* zinc metatitanate (ZnTiO₃) in R3̄, #148, R-3 order with 38% unlike pairs: LAK (remark: doubtful: it includes the strain energy of another functional's geometry) energy relative to the R-3 order with 25% unlike pairs 33.80 meV/atom
* CePd2Al3In5 in Cm, -1.5% biaxial strain in the (100) plane: HSE06 calculated band gap 0.00 eV
* Zr₂CoSi₃ in P6₃/mmc, #194: HISS calculated band gap 0.00 eV
* 3R-tantalum(IV) sulfide, +0.5% uniaxial strain along [1-100]: r²SCAN+D3(BJ) density of states within about 0.2 eV of the Fermi level 0.751 states/eV per atom, mean Fermi velocity 2.680 10⁵ m/s, energy relative to the unstrained cell 0.271 meV/atom, uniaxial stress, positive in tension 0.923 GPa